{"compound": "Ti2Ta3Ru", "space_group": "P63/mmc, #194", "method": "r2SCAN", "states at Fermi level with spin-orbit coupling [per eV per atom]": 0.43, "cohesive energy with spin-orbit coupling [eV/atom]": 6.43}
{"compound": "YbPdGa", "space_group": "Pnma, #62", "method": "r2SCAN", "states at Fermi level with spin-orbit coupling [per eV per atom]": 1.65}
{"compound": "Nb4W5", "space_group": "I4/mmm, #139", "method": "r2SCAN", "states at Fermi level with spin-orbit coupling [per eV per atom]": 0.52, "cohesive energy with spin-orbit coupling [eV/atom]": 7.08}
{"compound": "TmPtSn", "space_group": "P-62m, #189", "method": "r2SCAN", "states at Fermi level with spin-orbit coupling [per eV per atom]": 0.29}
{"compound": "Y2HfP3", "space_group": "P-3m1, #164", "method": "r2SCAN", "states at Fermi level with spin-orbit coupling [per eV per atom]": 0.23, "cohesive energy with spin-orbit coupling [eV/atom]": 5.77}
{"compound": "HfCu4ZnAl2", "space_group": "R-3m, #166", "method": "r2SCAN", "states at Fermi level with spin-orbit coupling [per eV per atom]": 0.38, "cohesive energy with spin-orbit coupling [eV/atom]": 4.01}
{"compound": "LaY2SnN", "space_group": "P4/mmm, #123", "method": "r2SCAN", "states at Fermi level with spin-orbit coupling [per eV per atom]": 0.65}
{"compound": "HfZrCu2Sn4", "space_group": "P4mm, #99", "method": "r2SCAN", "states at Fermi level with spin-orbit coupling [per eV per atom]": 0.48}
{"compound": "Y2ZrPt2", "space_group": "P4/mbm, #127", "method": "r2SCAN", "states at Fermi level with spin-orbit coupling [per eV per atom]": 0.95, "cohesive energy with spin-orbit coupling [eV/atom]": 5.82}
{"compound": "antifluorite K2IrCl6", "method": "r2SCAN+rVV10", "states at Fermi level with spin-orbit coupling [per eV per atom]": 0.38, "cohesive energy with spin-orbit coupling [eV/atom]": 3.32}
{"compound": "Ta5Mo4Au", "space_group": "P4/mmm", "method": "r2SCAN", "states at Fermi level with spin-orbit coupling [per eV per atom]": 0.84}
{"compound": "Y4CoPt", "space_group": "C2/c, #15", "method": "r2SCAN", "states at Fermi level with spin-orbit coupling [per eV per atom]": 0.68, "cohesive energy with spin-orbit coupling [eV/atom]": 4.82}